First-principles data

Q: What does RPBE give for a substitutional indium impurity at the silicon site (In<sub>Si</sub>) in orthorhombic nickel monosilicide [Pnma] (remark: not checked against measurements)?
A: The formation energy relative to the most stable In site in the extreme Ni-rich limit, where a native defect has zero formation energy is 0.00 eV, the formation energy relative to the most stable In site in the extreme Si-rich limit, where a native defect has zero formation energy is 0.15 eV and the ΔE<sub>f</sub> relative to the most stable In site (midpoint chemical potentials) is 0.00 eV.

Task: estimate the PBEsol result for a substitutional indium impurity at the nickel site (In<sub>Ni</sub>) in cubic nickel monoaluminide [Pm-3m] (remark: not checked against measurements).
Answer: formation energy relative to the most stable In site in the extreme Ni-rich limit, where a native defect has zero formation energy 2.70 eV, formation energy relative to the most stable In site in the extreme Al-rich limit, where a native defect has zero formation energy 0.71 eV and ΔE<sub>f</sub> relative to the most stable In site (midpoint chemical potentials) 1.70 eV

Q: What does RPBE give for a substitutional indium impurity at the aluminum site (In<sub>Al</sub>) in tetragonal copper dialuminide [I4/mcm] (remark: not checked against measurements)?
A: The formation energy relative to the most stable In site in the extreme Cu-rich limit, where a native defect has zero formation energy is 0.00 eV, the formation energy relative to the most stable In site in the extreme Al-rich limit, where a native defect has zero formation energy is 0.00 eV and the ΔE<sub>f</sub> relative to the most stable In site (midpoint chemical potentials) is 0.00 eV.